Calculated properties

Crystal & Space group & Method & Computed direct bandgap E$_g$,dir (G0W0 with SOC) [eV] & Computed minimum direct gap minus fundamental gap from G0W0 with spin-orbit coupling [eV] \\
\hline
Y$_4$CaO$_4$TeF$_4$ & No. 123 & G0W0 from r2SCAN (with r2SCAN's spin-orbit coupling added) & 3.72 & 1.23 \\
barium metavanadate & No. 26 & G0W0 from r2SCAN (with r2SCAN's spin-orbit coupling added) & 5.22 & 0.07 \\
Sn$_3$SiO$_5$ & No. 9 & G0W0 from r2SCAN (with r2SCAN's spin-orbit coupling added) & 2.77 & 0.00 \\
Sr$_2$K$_2$Te$_3$ & No. 166 & G0W0 from r2SCAN (with r2SCAN's spin-orbit coupling added) & 3.49 & 0.01 \\
AgMg$_3$PdP$_3$O$_{12}$ & No. 74 & G0W0 from r2SCAN (with r2SCAN's spin-orbit coupling added) & 3.45 & 0.04 \\
Tl$_2$SiO$_5$ & No. 15 & G0W0 from r2SCAN (with r2SCAN's spin-orbit coupling added) & 1.76 & 0.04 \\
Sc2SnS4 & Pnma & G0W0 from r2SCAN (with r2SCAN's spin-orbit coupling added) & 2.27 & 0.32 \\
TaYPb$_2$O$_6$ & No. 15 & G0W0 from r2SCAN (with r2SCAN's spin-orbit coupling added) & 3.76 & 0.02 \\
Cd$_2$Hg$_2$MgSe$_5$ & No. 119 & G0W0 from r2SCAN (with r2SCAN's spin-orbit coupling added) & 0.98 & 0.00 \\
ReTaO$_6$ & No. 85 & G0W0 from r2SCAN (with r2SCAN's spin-orbit coupling added) & 2.23 & 0.04 \\
AlInAg$_2$Te$_4$ & No. 82 & G0W0 from r2SCAN (with r2SCAN's spin-orbit coupling added) & 1.46 & 0.00 \\
Mo$_7$Bi$_8$Se$_{14}$S$_{12}$ & No. 1 & G0W0 from r2SCAN (with r2SCAN's spin-orbit coupling added) & 0.22 & 0.00 \\
CdMgSr$_2$As$_2$Te & No. 160 & G0W0 from r2SCAN (with r2SCAN's spin-orbit coupling added) & 1.65 & 0.00 \\
Zn$_2$Mg$_4$As$_2$Te$_3$ & No. 166 & G0W0 from r2SCAN (with r2SCAN's spin-orbit coupling added) & 1.69 & 0.35 \\
WAl$_2$N$_4$ & No. 148 & G0W0 from r2SCAN (with r2SCAN's spin-orbit coupling added) & 4.39 & 0.08 \\
β-gallium oxide & No. 12 & G0W0 from r2SCAN (with r2SCAN's spin-orbit coupling added) & 4.94 & 0.09 \\